According to GGA-PBEsol, LuSn2 in Cmcm (r2SCAN-relaxed structure, c < a < b) has a ballistic-limit conductance per cross-sectional area, current crossing the (111) plane of 0.532 ×10¹⁵ S/m².

At the HSE level, Cl on Se's site beside a vacancy of Se in the same plane in free-standing monolayer 2H-WSe2 (remark: a lower bound, as the guest's own compounds aren't counted; not checked against measurements) shows a ΔE_f, neutral charge state, W-rich, Cl supplied by Cl2 gas of 1.90 eV and a ΔE_f, neutral charge state, Se-rich, Cl supplied by Cl2 gas of 3.84 eV.

At the HSE06 on r2SCAN geometries level, an O atom (bonded to 1 In, 2 Ga and 1 Zn; 2.81 Å from the defect) at an O vacancy (charge 0; the missing O was bonded to 1 In, 1 Ga and 2 Zn; nearest metals In at 1.5 Å, Ga at 1.8 Å, Zn at 2.2 Å, Zn at 2.7 Å and Ga at 3.5 Å) in InGaZnO4 quenched into the amorphous state at 3 K ps⁻¹ (remark: such values missed their lab check; a learned potential made the glass; includes a lasting rearrangement of the glass) shows a ¹⁷O NMR quadrupolar coupling parameter C_Q of -3.06 MHz.

At the rev-vdW-DF2 level, an isolated Al adatom on clean Ta-terminated θ-TaN(0001) shows a distance to the closest Ta atom at the transition state for the easiest surface hop of 2.64 Å, a Δz from the clean surface's topmost atom, at the saddle point of the hop with the lowest activation energy of 2.13 Å, a q_Bader at the saddle point of the easiest hop of 0.13 e and a magnitude of the Hirshfeld atomic spin population N↑ − N↓ of the adatom at the easiest hop's saddle point of 0.00 Bohr magnetons.